single Sn adatom at a close-packed step on the Rh(100) surface | PBEsol (remark: the same calculation in r2SCAN+rVV10 missed its lab check on barriers) | upper-terrace surface diffusion activation energy, hop mechanism: 0.763 eV | diffusion barrier for hopping along the lower step edge: 0.512 eV | E_a for step descent by hopping (initial state at the upper step edge): 1.109 eV | additional step-edge barrier for hopping down, taken as descent saddle energy minus terrace saddle energy: 0.427 eV | step-edge exchange barrier for downward transport, referenced to the adatom at the upper edge: 1.416 eV | excess energy of the exchange-descent transition state over the terrace-diffusion transition state: 0.734 eV